Formula	Space group	Case	Theory	Remark	Result
Y₃Sc₂	C2/c	(001) surface, 12.4 Å film	N12	doubtful: it includes the strain energy of another functional's geometry	surface energy γ 1.43 J/m2
TaSiTe	P4/nmm	Se substituting for Te, 1 in 8	r²SCAN+rVV10	-	substitution energy -0.61 eV
MoW₂O₈	Amm2	vanadium atom occupying a W lattice site (7-fold site), 1 in 6	BLYP	doubtful: it includes the strain energy of another functional's geometry	substitution energy -0.65 eV
Ra₂LuMoO₆	I4/mmm	N atom occupying an O lattice site, 1 in 18	DFT-r2SCAN	-	density of states within about 0.4 eV of the Fermi energy 0.344 states/eV per atom
CoPdGe₂Si₂	R3m	-	MACE-MPA-0 (machine-learned potential)	-	lowest optical phonon frequency at Γ (imaginary shown as negative) 59.20 cm⁻¹
Hf3Zr2Se7Te3	P3m1	I substituting for Se (site 6 of 7), 1 in 21	optB88-vdW	-	density of states within about 0.4 eV of the Fermi energy 0.267 states/eV per atom
Ti2VMoC4	R3m	(11-20) surface, 7.5 Å film	HSE12s	-	WF 4.02 eV
Y₃MnAl₃Si₂	P6̄2m	(101̄0) surface, 5.9 Å film	DFT-HSE06	not the ground state; doubtful	WF 3.06 eV
CuGaBr4	I-4	neutral Br vacancy, 30-atom cell	DD-r²SCANH	-	calculated maximum gap around the Fermi energy 3.071 eV; calculated energy separation between the highest filled and lowest empty states 3.071 eV; net spin magnetisation per cell 1 μ_B; largest local spin magnetic moment μ_spin 0.302 μ_B
TaMo₁₀	C2/m	(110) surface, 12.4 Å film	r²SCAN+SOC	-	WF 3.98 eV
MoBiO₄	Pnc2	(010) surface, 5.4 Å film	r²SCAN+SOC	-	surface energy γ 0.42 J/m2
Ge2Te3	R-3m	(11-20) surface, 10.1 Å film	DFT (LDA)	doubtful: it includes the strain energy of another functional's geometry	surface energy γ 0.48 J/m2
Ba5Zn4Ga	P4/mmm	(110) surface, 8.5 Å film	DFT-r2SCAN	-	WF 2.51 eV
Ba₂NiPtO₆	P3m1	-	MACE-MPA-0 (machine-learned potential)	doubtful	K0 87 GPa
BaScP	P4/nmm	-	DFT-PBEsol	-	C33 25.99 GPa; C44 5.48 GPa; Hill-averaged Poisson ratio 0.279
V5W11	P4/mmm	neutral W vacancy (site 4 of 4), 32-atom cell, V-rich	r²SCAN+SOC	-	formation energy E_f 4.12 eV